Relaxed structures from a DFT study of these cases:
- the etch step (*Si)SnF3 + F(g) → *Si• + SnF4(g) (F• breaking the last Sn-Si back bond, from the Sn side; once the site has reacted with 2 F2; Sn in place of the reacting Si atom) on Si(100)-(2×1), with one F on each dimer atom
- the etch step F(g) → F (on the site's own Sn), with the surface's Si-Si parted, and Si-F formed, and Sn-F parted (the first reaction of F• near the Sn-Si back bond of (*Si)SnF3; once the site has reacted with 2 F2; Sn in place of the reacting Si atom) on Si(100)-(2×1), with one F on each dimer atom

They can include metastable forms and reference structures, such as a clean host or a free molecule. Learned potentials proposed many of the starting structures, and made any amorphous part.

A slab (F8H16Si55Sn), relaxed in r2SCAN+rVV10 with the first 32 atoms held:
80
Lattice="10.8715 0 0 0 10.8715 0 0 0 25" pbc="T T F"
H 0.806 0.806 6.004
H 6.24 0.804 6
H 1.912 1.912 6.004
H 7.35 1.914 6
H 3.523 3.523 6.004
H 8.957 3.522 6
H 4.63 4.63 6.004
H 10.068 4.632 6
H 0.804 6.24 6
H 6.241 6.241 6.004
H 1.914 7.35 6
H 7.348 7.348 6.004
H 3.522 8.957 6
H 8.959 8.959 6.004
H 4.632 10.068 6
H 10.066 10.066 6.004
Si 0 0 6.927
Si 5.436 0 6.927
Si 2.718 2.718 6.927
Si 8.154 2.718 6.927
Si 0 5.436 6.927
Si 5.436 5.436 6.927
Si 2.718 8.154 6.927
Si 8.154 8.154 6.927
Si 4.077 1.359 8.286
Si 9.513 1.359 8.286
Si 1.359 4.077 8.286
Si 6.795 4.077 8.286
Si 4.077 6.795 8.286
Si 9.513 6.795 8.286
Si 1.359 9.513 8.286
Si 6.795 9.513 8.286
Si 8.132 0.021 9.643
Si 5.448 2.705 9.649
Si 10.859 2.734 9.643
Si 8.17 5.417 9.638
Si 2.699 5.454 9.645
Si 0.023 8.131 9.644
Si 5.42 8.166 9.643
Si 2.736 10.856 9.638
Si 1.369 1.36 10.94
Si 6.794 6.785 10.94
Si 9.514 9.511 10.925
Si 4.07 4.083 10.95
Si 6.79 1.363 11.067
Si 9.51 4.076 11.051
Si 1.363 6.791 11.073
Si 4.077 9.515 11.051
Si 2.714 2.724 12.285
Si 5.429 5.439 12.285
Si 8.155 8.155 12.254
Si 10.87 10.87 12.254
Si 8.159 2.723 12.449
Si 10.852 5.436 12.448
Si 2.717 8.173 12.448
Si 5.431 10.866 12.449
Si 9.548 1.286 13.716
Si 4.025 1.396 13.736
Si 1.315 3.968 13.72
Si 6.757 4.128 13.736
Si 4.185 6.839 13.719
Si 9.456 6.854 13.725
Si 6.867 9.477 13.716
Si 1.3 9.569 13.725
Si 2.207 0.496 14.938
Si 0.459 2.173 14.935
Si 7.657 5.947 14.938
Si 5.98 7.695 14.935
Si 10.369 8.657 14.931
Si 8.657 10.368 14.927
Si 5.095 3.058 15.007
Sn 3.231 4.923 15.138
F 2.593 0.109 16.442
F 5.635 2.518 16.41
F 0.079 2.569 16.438
F 8.043 5.561 16.442
F 5.583 8.075 16.437
F 10.755 8.27 16.434
F 8.265 10.76 16.428
F 2.686 5.467 16.904

A slab (F12H16Si55Sn), relaxed in r2SCAN+rVV10 with the first 32 atoms held:
84
Lattice="10.8715 0 0 0 10.8715 0 0 0 25" pbc="T T F"
H 0.806 0.806 6.004
H 6.24 0.804 6
H 1.912 1.912 6.004
H 7.35 1.914 6
H 3.523 3.523 6.004
H 8.957 3.522 6
H 4.63 4.63 6.004
H 10.068 4.632 6
H 0.804 6.24 6
H 6.241 6.241 6.004
H 1.914 7.35 6
H 7.348 7.348 6.004
H 3.522 8.957 6
H 8.959 8.959 6.004
H 4.632 10.068 6
H 10.066 10.066 6.004
Si 0 0 6.927
Si 5.436 0 6.927
Si 2.718 2.718 6.927
Si 8.154 2.718 6.927
Si 0 5.436 6.927
Si 5.436 5.436 6.927
Si 2.718 8.154 6.927
Si 8.154 8.154 6.927
Si 4.077 1.359 8.286
Si 9.513 1.359 8.286
Si 1.359 4.077 8.286
Si 6.795 4.077 8.286
Si 4.077 6.795 8.286
Si 9.513 6.795 8.286
Si 1.359 9.513 8.286
Si 6.795 9.513 8.286
Si 8.129 0.03 9.647
Si 10.865 2.726 9.64
Si 8.144 5.424 9.628
Si 2.708 5.45 9.646
Si 0.028 8.132 9.637
Si 5.425 8.149 9.641
Si 2.732 0.002 9.651
Si 5.454 2.704 9.652
Si 9.527 9.52 10.911
Si 1.394 1.408 10.982
Si 9.455 4.04 10.998
Si 4.081 4.083 10.959
Si 6.776 6.769 10.972
Si 4.086 9.503 11.028
Si 6.786 1.371 11.084
Si 1.357 6.774 11.063
Si 0.019 0.007 12.242
Si 8.169 8.156 12.23
Si 5.44 5.376 12.349
Si 10.775 5.408 12.348
Si 2.758 2.784 12.368
Si 2.708 8.179 12.431
Si 5.417 10.854 12.43
Si 8.149 2.738 12.483
Si 9.587 1.291 13.709
Si 1.195 3.995 13.687
Si 9.453 6.832 13.679
Si 4.304 6.957 13.662
Si 6.953 9.549 13.668
Si 1.314 9.574 13.711
Si 4.033 1.363 13.759
Si 6.765 4.128 13.851
F 1.629 5.203 14.752
Si 6.107 7.802 14.903
Si 10.41 8.603 14.88
Si 8.75 10.349 14.921
Si 2.212 0.479 14.957
Si 0.475 2.167 14.963
Si 7.695 5.984 14.988
F 6.786 1.386 15.141
Si 5.588 2.489 15.104
F 3.631 3.765 15.26
Sn 3.675 5.679 15.803
F 5.53 8.237 16.338
F 10.83 8.181 16.366
F 2.594 0.058 16.451
F 0.07 2.575 16.453
F 5.464 5.433 16.536
F 8.23 5.661 16.453
F 8.433 10.616 16.462
F 5.348 2.636 16.658
F 2.622 5.725 17.369

A slab (F12H16Si55Sn), relaxed in r2SCAN+rVV10 with the first 32 atoms held:
84
Lattice="10.8715 0 0 0 10.8715 0 0 0 25" pbc="T T F"
H 0.81 0.81 6
H 6.24 0.8 6
H 1.91 1.91 6
H 7.35 1.91 6
H 3.52 3.52 6
H 8.96 3.52 6
H 4.63 4.63 6
H 10.07 4.63 6
H 0.8 6.24 6
H 6.24 6.24 6
H 1.91 7.35 6
H 7.35 7.35 6
H 3.52 8.96 6
H 8.96 8.96 6
H 4.63 10.07 6
H 10.07 10.07 6
Si 0 0 6.93
Si 5.44 0 6.93
Si 2.72 2.72 6.93
Si 8.15 2.72 6.93
Si 0 5.44 6.93
Si 5.44 5.44 6.93
Si 2.72 8.15 6.93
Si 8.15 8.15 6.93
Si 4.08 1.36 8.29
Si 9.51 1.36 8.29
Si 1.36 4.08 8.29
Si 6.79 4.08 8.29
Si 4.08 6.79 8.29
Si 9.51 6.79 8.29
Si 1.36 9.51 8.29
Si 6.79 9.51 8.29
Si 5.455 2.701 9.645
Si 10.859 2.733 9.639
Si 2.697 5.463 9.648
Si 2.738 10.852 9.621
Si 8.135 0.016 9.652
Si 8.16 5.423 9.663
Si 0.019 8.132 9.652
Si 5.417 8.159 9.652
Si 1.335 1.312 10.914
Si 4.047 4.055 10.928
Si 9.502 9.495 10.946
Si 6.751 6.769 10.986
Si 4.089 9.54 11.037
Si 6.799 1.374 11.071
Si 9.55 4.097 11.058
Si 1.381 6.815 11.085
Si 2.703 2.662 12.218
Si 5.38 5.36 12.32
Si 8.138 8.14 12.281
Si 0.006 10.838 12.283
Si 8.184 2.745 12.429
Si 2.722 8.238 12.447
Si 5.427 0.013 12.454
Si 0.026 5.459 12.481
Si 9.564 1.311 13.698
Si 3.99 1.401 13.727
Si 1.347 3.89 13.664
Si 6.8 4.144 13.735
Si 4.27 6.933 13.657
Si 9.49 6.879 13.744
Si 6.906 9.544 13.728
Si 1.315 9.583 13.81
F 2.573 4.447 14.634
Si 7.706 5.963 14.941
Si 6.069 7.739 14.912
Si 8.696 10.412 14.939
Si 2.203 0.528 15.003
Si 0.443 2.182 14.96
Si 5.439 2.733 15.014
Si 10.361 8.676 14.977
F 0.951 6.277 15.367
F 6.389 1.705 15.778
Sn 2.846 6.57 15.767
F 4.691 3.59 16.124
F 2.58 8.469 16.103
F 0.027 2.633 16.434
F 8.04 5.556 16.45
F 5.541 7.995 16.409
F 2.628 0.297 16.52
F 10.575 8.391 16.529
F 8.348 10.759 16.458
F 2.994 5.768 17.47

A slab (F13H16Si55Sn, net moment 1 μB), relaxed in r2SCAN+rVV10 with the first 32 atoms held:
85
Lattice="10.8715 0 0 0 10.8715 0 0 0 25" pbc="T T F"
H 0.81 0.81 6
H 6.24 0.8 6
H 1.91 1.91 6
H 7.35 1.91 6
H 3.52 3.52 6
H 8.96 3.52 6
H 4.63 4.63 6
H 10.07 4.63 6
H 0.8 6.24 6
H 6.24 6.24 6
H 1.91 7.35 6
H 7.35 7.35 6
H 3.52 8.96 6
H 8.96 8.96 6
H 4.63 10.07 6
H 10.07 10.07 6
Si 0 0 6.93
Si 5.44 0 6.93
Si 2.72 2.72 6.93
Si 8.15 2.72 6.93
Si 0 5.44 6.93
Si 5.44 5.44 6.93
Si 2.72 8.15 6.93
Si 8.15 8.15 6.93
Si 4.08 1.36 8.29
Si 9.51 1.36 8.29
Si 1.36 4.08 8.29
Si 6.79 4.08 8.29
Si 4.08 6.79 8.29
Si 9.51 6.79 8.29
Si 1.36 9.51 8.29
Si 6.79 9.51 8.29
Si 8.143 0.004 9.646
Si 5.45 2.716 9.643
Si 10.857 2.734 9.641
Si 2.706 5.458 9.649
Si 0.014 8.133 9.648
Si 2.737 10.852 9.622
Si 8.161 5.422 9.669
Si 5.417 8.156 9.654
Si 1.333 1.311 10.915
Si 6.808 1.379 11.032
Si 4.061 4.072 10.956
Si 6.75 6.769 10.995
Si 4.084 9.532 11.037
Si 9.496 9.481 10.96
Si 9.548 4.096 11.067
Si 1.375 6.806 11.064
Si 2.692 2.673 12.218
Si 8.121 8.132 12.306
Si -0.001 10.837 12.287
Si 5.428 0.043 12.406
Si 8.182 2.721 12.416
Si 5.398 5.385 12.365
Si 2.696 8.227 12.431
Si 0.031 5.468 12.482
Si 9.584 1.326 13.715
Si 3.986 1.392 13.698
Si 1.347 3.896 13.683
Si 6.791 4.093 13.738
Si 4.228 6.943 13.678
Si 6.931 9.627 13.69
Si 9.486 6.887 13.758
Si 1.305 9.57 13.802
F 2.599 4.462 14.616
Si 5.91 7.969 14.871
Si 2.225 0.503 14.978
Si 0.483 2.165 14.982
Si 5.43 2.685 15.013
Si 8.258 5.372 15.048
Si 10.36 8.678 14.995
Si 8.717 10.431 14.954
F 0.928 6.226 15.415
F 9.307 4.294 15.592
F 6.373 1.648 15.774
Sn 2.819 6.56 15.792
F 4.685 3.538 16.127
F 2.52 8.447 16.15
F 7.588 5.971 16.364
F 5.464 8.211 16.386
F 2.676 0.269 16.487
F 0.165 2.486 16.51
F 10.569 8.384 16.547
F 8.346 10.759 16.471
F 3.015 5.743 17.483

A slab (F13H16Si55Sn, net moment 1 μB), relaxed in r2SCAN+rVV10 with the first 32 atoms held:
85
Lattice="10.8715 0 0 0 10.8715 0 0 0 25" pbc="T T F"
H 0.81 0.81 6
H 6.24 0.8 6
H 1.91 1.91 6
H 7.35 1.91 6
H 3.52 3.52 6
H 8.96 3.52 6
H 4.63 4.63 6
H 10.07 4.63 6
H 0.8 6.24 6
H 6.24 6.24 6
H 1.91 7.35 6
H 7.35 7.35 6
H 3.52 8.96 6
H 8.96 8.96 6
H 4.63 10.07 6
H 10.07 10.07 6
Si 0 0 6.93
Si 5.44 0 6.93
Si 2.72 2.72 6.93
Si 8.15 2.72 6.93
Si 0 5.44 6.93
Si 5.44 5.44 6.93
Si 2.72 8.15 6.93
Si 8.15 8.15 6.93
Si 4.08 1.36 8.29
Si 9.51 1.36 8.29
Si 1.36 4.08 8.29
Si 6.79 4.08 8.29
Si 4.08 6.79 8.29
Si 9.51 6.79 8.29
Si 1.36 9.51 8.29
Si 6.79 9.51 8.29
Si 10.858 2.732 9.637
Si 5.413 8.16 9.647
Si 2.729 10.855 9.615
Si 8.135 0.014 9.65
Si 5.445 2.72 9.655
Si 8.16 5.414 9.655
Si 2.704 5.461 9.656
Si 0.036 8.124 9.657
Si 1.334 1.315 10.916
Si 9.51 9.49 10.935
Si 4.06 4.088 10.971
Si 6.745 6.755 10.964
Si 4.076 9.542 11.022
Si 6.794 1.378 11.058
Si 9.543 4.089 11.053
Si 1.407 6.811 11.107
Si 2.703 2.665 12.221
Si 8.126 8.118 12.24
Si 10.87 10.835 12.282
Si 5.402 0.019 12.426
Si 8.175 2.733 12.426
Si 5.393 5.419 12.378
Si 0.02 5.452 12.469
Si 2.756 8.251 12.482
Si 6.88 9.514 13.615
Si 9.51 1.259 13.698
Si 3.978 1.393 13.731
Si 1.301 3.854 13.651
Si 6.807 4.135 13.748
Si 9.48 6.884 13.708
Si 4.327 7.015 13.766
Si 1.302 9.581 13.809
F 2.497 4.407 14.661
Si 8.621 10.344 14.937
Si 2.186 0.519 15.009
Si 0.394 2.143 14.959
Si 5.433 2.719 15.017
Si 7.842 5.851 15.001
Si 10.342 8.662 14.964
F 0.92 6.382 15.198
Si 6.001 7.312 15.458
F 6.387 1.693 15.777
Sn 2.8 6.469 15.784
F 4.661 3.559 16.122
F 2.722 8.352 16.274
F 6.208 8.651 16.298
F 10.865 2.621 16.427
F 8.399 5.292 16.391
F 8.289 10.726 16.447
F 2.61 0.266 16.522
F 10.559 8.369 16.515
F 5.247 6.426 16.607
F 2.604 5.51 17.396

A slab (F12H16Si55Sn), relaxed in r2SCAN+rVV10 with the first 32 atoms held:
84
Lattice="10.8715 0 0 0 10.8715 0 0 0 27.5" pbc="T T F"
H 0.81 0.81 6
H 6.24 0.8 6
H 1.91 1.91 6
H 7.35 1.91 6
H 3.52 3.52 6
H 8.96 3.52 6
H 4.63 4.63 6
H 10.07 4.63 6
H 0.8 6.24 6
H 6.24 6.24 6
H 1.91 7.35 6
H 7.35 7.35 6
H 3.52 8.96 6
H 8.96 8.96 6
H 4.63 10.07 6
H 10.07 10.07 6
Si 0 0 6.93
Si 5.44 0 6.93
Si 2.72 2.72 6.93
Si 8.15 2.72 6.93
Si 0 5.44 6.93
Si 5.44 5.44 6.93
Si 2.72 8.15 6.93
Si 8.15 8.15 6.93
Si 4.08 1.36 8.29
Si 9.51 1.36 8.29
Si 1.36 4.08 8.29
Si 6.79 4.08 8.29
Si 4.08 6.79 8.29
Si 9.51 6.79 8.29
Si 1.36 9.51 8.29
Si 6.79 9.51 8.29
Si 5.455 2.701 9.645
Si 10.859 2.733 9.639
Si 2.697 5.463 9.648
Si 2.738 10.852 9.621
Si 8.135 0.016 9.652
Si 8.16 5.423 9.663
Si 0.019 8.132 9.652
Si 5.417 8.159 9.652
Si 1.335 1.312 10.914
Si 4.047 4.055 10.928
Si 9.502 9.495 10.946
Si 6.751 6.769 10.986
Si 4.089 9.54 11.037
Si 6.799 1.374 11.071
Si 9.55 4.097 11.058
Si 1.381 6.815 11.085
Si 2.703 2.662 12.218
Si 5.38 5.36 12.32
Si 8.138 8.14 12.281
Si 0.006 10.838 12.283
Si 8.184 2.745 12.429
Si 2.722 8.238 12.447
Si 5.427 0.013 12.454
Si 0.026 5.459 12.481
Si 9.563 1.311 13.698
Si 3.99 1.401 13.727
Si 1.347 3.89 13.664
Si 6.799 4.144 13.735
Si 4.27 6.933 13.657
Si 9.49 6.879 13.743
Si 6.905 9.544 13.728
Si 1.315 9.583 13.81
F 2.573 4.447 14.634
Si 7.706 5.963 14.941
Si 6.069 7.74 14.912
Si 8.696 10.412 14.939
Si 2.203 0.528 15.003
Si 0.443 2.182 14.96
Si 5.439 2.733 15.014
Si 10.361 8.676 14.977
F 0.951 6.277 15.367
F 6.389 1.705 15.778
Sn 2.846 6.57 15.767
F 4.691 3.59 16.124
F 2.58 8.469 16.103
F 0.027 2.633 16.434
F 8.04 5.556 16.45
F 5.541 7.995 16.409
F 2.628 0.297 16.52
F 10.575 8.391 16.529
F 8.347 10.759 16.458
F 2.994 5.768 17.47
